Simulation summary

Within HSE06 hybrid DFT, a substitutional carbon defect (C_Si) near the SiO2-on-SiC interface (4H polytype, (11-20) plane) (d = 2.0 Å from interface 2 into a-SiO2, first shell 1 C / 3 O) (remark: one site in one model; one charge is only metastable; includes a wider rearrangement of the stack; its depth differs with its charge; this method missed its lab check; includes rebonding) is found to have a Franck–Condon level for +2 → +1 above the valence band top of 4H-SiC of 2.77 eV, a Franck-Condon relaxation energy in charge state +1 after the vertical transition from +2 of 3.10 eV and a ΔQ = (Σ mi ΔR_i²)^½ between charge states +2 and +1 of 11.8 amu^½ Å.